{"compound": "substitutional B at the Σ5 (310)[001] symmetric tilt grain boundary in diamond-structure Si", "system": "Si-site substitutional, d = 3.5 Å from the boundary plane, q = -1, 1 solute per 0.94 nm² of boundary area", "method": "r²SCAN", "remark": "not checked against measurements; no finite-size charge correction", "energy change on moving the solute from a substitutional site in bulk Si to the segregation site [eV]": -0.08}